At the DD-RSH-CAM level, the F_i defect in rutile titanium dioxide (remark: the guest may have taken a host atom's site) shows a d_NN(F–Ti) at q = +1 of 2.09 Å.